CaCu<sub>2</sub>S<sub>2</sub> in P-3m1; an optimally tuned hybrid with spin-orbit coupling; computed VBM–CBM gap: 2.70 eV
Ho<sub>2</sub>O<sub>2</sub>Se in P-3m1; r²SCAN+rVV10 (remark: 4f levels left out); computed VBM–CBM gap: 2.50 eV
ZnIn<sub>2</sub>GeN<sub>4</sub> in I-42m; an optimally tuned hybrid with spin-orbit coupling; computed VBM–CBM gap: 1.58 eV
BaHf(BO<sub>3</sub>)<sub>2</sub> in R-3c; r²SCAN+rVV10; computed VBM–CBM gap: 5.36 eV
Bi<sub>3</sub>ScO<sub>6</sub> in R-3; r²SCANh; computed VBM–CBM gap: 3.49 eV
BaZn<sub>2</sub>O<sub>3</sub> in Immm; DFT (PBEsol); computed VBM–CBM gap: 1.55 eV
chalcopyrite CdGeP<sub>2</sub>; hybrid DFT (HSE06); computed VBM–CBM gap: 1.67 eV [observed: band gap = 1.8 eV (chalcopyrite, 298 K)]
Ag<sub>4</sub>TeS<sub>5</sub> in P1; hybrid DFT (HSE06); computed VBM–CBM gap: 0.49 eV